| Formula | Space group | Case | Functional | Remark | Result |
|---|---|---|---|---|---|
| monoclinic Fe2Pd3Ni3 | Pm, No. 6 | -0.75% biaxial strain in the (001) plane | EAM (force field) | - | energy relative to the unstrained cell 0.940 meV/atom; mean in-plane stress, positive in tension -1.137 GPa |
| LuC2 | C2/c | - | PET-OMat-S (machine-learned potential) | - | shear modulus (Hill average) 47.21 GPa; Young's modulus (Hill average) 122.4 GPa; Poisson's ratio (Hill average) 0.296; longitudinal speed of sound in a polycrystal 4.383 km/s; transverse speed of sound in a polycrystal 2.360 km/s; elastic Debye temperature 333.6 K |
| monoclinic CaPdAgSn2 | C2, No. 5 | - | optB88-vdW | doubtful: it includes the strain energy of another functional's geometry | energy relative to the I-4m2 order -32.03 meV/atom |
| IrN2 | P21/c | - | HSEsol | - | calculated band gap 1.05 eV |
| rhombohedral Sr3Ca5Ni2S12 | R32, No. 155 | -1.6% biaxial strain in the (11-20) plane | DFT (r2SCAN) | - | mean electron effective mass 0.56 m_e |
| trigonal KMgBiF6 | P312, No. 149 | at 3 GPa | SevenNet-0 (machine-learned potential) | - | volume 16.4 Å³/atom |
| trigonal ordered SnS0.5Se1.5 | P3m1, No. 156 | on the lattice of Mo2SSe3 | r2SCAN+D3(BJ) | - | mean distance to the nearest neighbour 2.642 Å; mean distance from the Sn site to its 6 nearest neighbours 2.659 Å |
| rhombohedral SnSi8C | R3m, No. 160 | -1.6% uniaxial strain along [11-20] | PET-OMat-S (machine-learned potential) | - | volume 19.4 Å³/atom |
| tetragonal Ta2Ni12AlGa | I4/mmm, No. 139 | - | DFT (r2SCAN) | doubtful: it includes the strain energy of another functional's geometry | formation energy -0.38 eV/atom |
| triclinic Ge4RuP4 | P1, No. 1 | -0.75% uniaxial strain along [100] | B3LYP | - | calculated smallest direct gap 2.560 eV |
| tetragonal IrMn8 | I4/mmm, No. 139 | on the lattice of IrNi8 | DFT (r2SCAN) | - | elastic constant C44 192.7 GPa; Poisson's ratio (Hill average) 0.287; longitudinal speed of sound in a polycrystal 6.861 km/s; transverse speed of sound in a polycrystal 3.747 km/s; elastic Debye temperature 558.6 K |
| BaSr3O4 | Pm-3m | - | hybrid DFT (HSE06) | - | lattice constant a 5.264 Å; density 5.286 g/cm³; mean distance to the nearest neighbour 2.632 Å |